First-principles data

| crystal | space group | system | functional | remark | surface formation energy [J m⁻²] |
|---|---|---|---|---|---|
| (112̄0) Tl₃Br₂I surface | P6̄m2 | 6.8 Å thick film | PBEsol | - | 0.15 |
| (001) PdNi₅Al₆ surface | C2/m | 18.4 Å thick film | LDA | doubtful: it includes the strain energy of another functional's geometry | 1.90 |